DFT results

According to r²SCAN+rVV10, Mo2VReTe8 [Imm2] ((010) in-plane biaxial strain of -1%) has a maximum first-shell bond length around rhenium of 2.687 angstrom and a strain along the (010) plane normal of 0.553 %.